Computed values

a C dangling bond (backed by three Si, a C adatom over a second-layer C) with B in place of the C near the interface of SiO2 on the polar faces of 4H-SiC, 0.4 Å into the amorphous SiO2 from interface 1, the Si face, (0001), of 4H-SiC against SiO2; HSE (remark: one site in one model; this method missed its lab check); thermodynamic transition level ε(+2/0) relative to the 4H-SiC valence band maximum: 0.16 eV